H-covered Si(001)-2×1, strained by −1.5% in its plane, reaction Si3H8(g) + H* → SiH3* + Si2H6(g) (exchange with a surface group; the molecule's Si atom gives one of its own H atoms to the leaving group, and takes the surface's) at a surface Si atom, 2.29 nm² slab cell
functional: ωB97M-V//r²SCAN+rVV10
remark: not checked against measurements
E_ads of the unreacted molecule (negative = bound): -0.59 eV
energy change on going from the separated reactants to the separated products: -0.27 eV
ΔE_rxn from the separated reactants to the adsorbed products, prior to desorption: -0.68 eV
ΔE_des of the gaseous product: 0.41 eV

clean α-quartz SiO2(0001) with its dangling bonds closed by Si-O-Si linkages, reaction H2O → OH* + H* (dissociative adsorption), periodic cell with a 1.44 nm² cross section
functional: HSE06-D3(BJ)//r²SCAN+rVV10
remark: not checked against measurements
binding energy of the reactant to the surface (negative if bound): -0.18 eV
reaction energy (from the separated reactants to the product, at the best site found): 1.57 eV